Simulation summary

SrMg₃TiN₄ (space group I4₁/a), substitutional Al on the Ti site, under the most favorable growth conditions for the defect
functional: r2SCAN with HSE06 band edges
remark: further charges may be stable
defect formation energy of the 0 charge state for E_F at the valence band edge: 1.16 eV
defect formation energy of the -1 charge state for E_F at the valence band edge: 1.81 eV